First-principles data

With DFT-PBEsol, we obtain for In3RuY2 [No. 194] (remark: without LO-TO splitting) a highest Γ-point phonon frequency of 244 cm^-1.
With PET-OMat-S (machine-learned potential), we obtain for ScRhAu2 [I-4m2] (remark: without LO-TO splitting) a highest Γ-point phonon frequency of 208 cm^-1.